r2SCAN meta-GGA run on BaIn6Pt4 [No. 121], (100) surface plane, 10.6 Å thick film finished: work function = 4.21 eV
MACE-MPA-0 (machine-learned potential) run on Pd8Si2S [P-1], neutral Pd-on-Si antisite, 33-atom cell, from the pure elements (remark: doubtful: it relaxed to a cell whose proportions differ from the given one's by over 8%) finished: formation energy = 2.57 eV
HSE12s run on A15 PtV3, Fe_Pt, 1 of 8 replaced finished: density of states within about 0.4 eV of the Fermi level = 0.709 states/eV per atom
GGA-PBEsol run on BaO4W [No. 15], S_O, 1 of 16 replaced finished: substitution energy = 3.09 eV
HSE06 hybrid DFT run on CsAgS3 [C2/c], (100) surface, 11.2 Å film finished: theoretical band gap = 0.18 eV
GGA-PBEsol run on Ag8Sn [No. 139], Pb_Ag (next to 10 Ag and 2 Sn), 1 of 24 replaced finished: density of states within about 0.4 eV of the Fermi level = 0.274 states/eV per atom
r2SCAN meta-GGA run on SbSc2Te [No. 160], V_Sc× (site 1 of 2), 28-atom supercell, elemental reference states finished: formation energy = 1.58 eV
GGA-PBEsol run on Y3MgZnGa [Cm] finished: density of states within about 0.4 eV of the Fermi level = 0.772 states/eV per atom, shear modulus (Hill average) = 33.17 GPa, Young's modulus (Hill average) = 84.09 GPa, energy of mixing from Y3Zn2Ga and Y3Mg2Ga in the P-3m1 structure = -9.210 meV/atom, Poisson's ratio (Hill average) = 0.268, longitudinal speed of sound in a polycrystal = 4.524 km/s